DFT results

r²SCAN predicts that O in an interstitial position adjacent to a substitutional Al atom in Si (charge state -1) (remark: such values missed their lab check; one k-point can split like atoms by about 0.3 eV; the frozen core may make Si's shifts 10 to 20% too large) has an initial-state Si 2p binding-energy shift from the perfect crystal (one atom 2.4 Å from the defect's centre) of -0.35 eV, an initial-state Si 2p binding-energy shift from the perfect crystal (one atom 2.5 Å from the defect's centre) of -1.05 eV, an initial-state Si 2p binding-energy shift from the perfect crystal (mean over 2 atoms 2.8 Å from the defect's centre) of -0.98 eV, an initial-state Si 2p binding-energy shift from the perfect crystal (mean over 2 atoms 3.7 Å from the defect's centre, the 3rd highest in value of 3 sorts there) of -0.49 eV, an initial-state Si 2p binding-energy shift from the perfect crystal (one atom 3.7 Å from the defect's centre, the 2nd highest in value of 3 sorts there) of -0.40 eV and an initial-state Si 2p binding-energy shift from the perfect crystal (mean over 2 atoms 3.7 Å from the defect's centre, the highest in value of 3 sorts there) of -0.29 eV.